Computed values

Zr2CuSb3 (001) (P-4m2); RPBE; ΔE_CO* (RPBE) -0.68 eV
L10 AgSbTe2 (100); RPBE; ΔE_CO* (RPBE) -0.02 eV
Sr2Pt5Cu5 (Cmmm), slab: large; RPBE (remark: −1.23 eV on another face); ΔE_CO* (RPBE) -1.97 eV
Pd4GeSb (114) (Pnma); RPBE; ΔE_CO* (RPBE) -1.05 eV; ΔE_COOH* (RPBE) -0.22 eV; CO adsorption energy minus COOH adsorption energy using the RPBE functional -0.83 eV
Ta4Nb2C5 (10-1) (C2/m); RPBE; ΔE_CO* (RPBE) -1.571 eV
Hf2Ge (I4/mcm), (100) surface, slab: large; RPBE; ΔE_CO* (RPBE) -2.715 eV
OsSi2 (Cmce), slab: large; RPBE; ΔE_CO* (RPBE) -1.24 eV
LuRhIn (210) (Pnma); RPBE; ΔE_CO* (RPBE) -1.367 eV
L12 Pd3Au (111); RPBE; ΔE_CO* (RPBE) -1.63 eV; ΔE_COOH* (RPBE) -0.42 eV; CO adsorption energy minus COOH adsorption energy using the RPBE functional -1.21 eV
AgAu5Ga (P4/mmm), (112) surface; RPBE; ΔE_CO* (RPBE) -0.23 eV
Ca3Ni2Ga3 (001) (Cmcm), slab: large; RPBE; ΔE_CO* (RPBE) -1.57 eV
LiAu5Zn2 (041) (Pbam); RPBE; ΔE_CO* (RPBE) -0.08 eV